{"compound": "magnesium-doped Hf0.5Zr0.5O2, antipolar orthorhombic phase (Pbca), 6.25% of cation sites doped, 3.12% of oxygen sites vacant as compensation", "system": "clamped to the polar phase's (001) plane at -2% biaxial strain, in its own lowest orientation, one quasi-random Hf15Zr15Mg2O62 cell", "method": "r2SCAN+rVV10", "effective coordination number (ECN) of Mg": 5.7, "average bond length of Mg [Å]": 2.116, "effective coordination number (ECN) of Hf": 6.7, "average bond length of Hf [Å]": 2.124, "effective coordination number (ECN) of Zr": 6.6, "average bond length of Zr [Å]": 2.139}